Computed values

| crystal | symmetry | system | theory | remark | vF (Fermi-surface average) [×10⁵ m/s] |
|---|---|---|---|---|---|
| MgNi2P | Pnma | r2SCAN structure, axes c < b < a | PBEsol | - | 3.11 |
| PdSn4 | Ccce, No. 68 | r2SCAN structure, axes c < a < b | r²SCAN+SOC | - | 7.79 |
| CaGaGe | P63/mmc, No. 194 | r2SCAN structure | HSE06 | - | 5.24 |
| YAu2Si2 | I4/mmm, No. 139 | r2SCAN structure | r2SCAN | - | 8.81 |
| SrCa2In2Ge | Cmcm, No. 63 | r2SCAN structure, axes a < b < c | r2SCAN | - | 5.23 |
| NaTl | Cmcm, No. 63 | r2SCAN structure, axes c < b < a | r2SCAN | - | 8.21 |
| MoSi2-type Au2Al | I4/mmm | r2SCAN structure | LAK | the lattice has imaginary phonons at 295 K in one or more functionals | 13.3 |
| Lu2MgGe2 | P4/mbm, No. 127 | r2SCAN structure | r²SCAN+SOC | - | 5.60 |
| YPd2O4 | I41/a | r2SCAN structure | r²SCAN+SOC | - | 3.98 |
| LuRhGe | Pnma, No. 62 | r2SCAN structure, axes b < a < c | PBEsol | - | 4.16 |
| TiAl2 | I41/amd, No. 141 | r2SCAN structure | PBEsol | - | 4.51 |
| CaPtSi | Pnma, No. 62 | r2SCAN structure, axes b < a < c | r2SCAN | - | 5.79 |
| La2Ru3Ge5 | Ibam, No. 72 | r2SCAN structure, axes c < a < b | PBEsol | - | 3.21 |
| ScPtIn | P-62m, No. 189 | r2SCAN structure | r²SCAN+SOC | - | 4.07 |
| B20 PtGa | - | r2SCAN structure | r2SCAN | - | 5.77 |
| SrPb3 | Pm-3m, No. 221 | r2SCAN structure | r2SCAN | the lattice has imaginary phonons at 295 K in one or more functionals | 9.70 |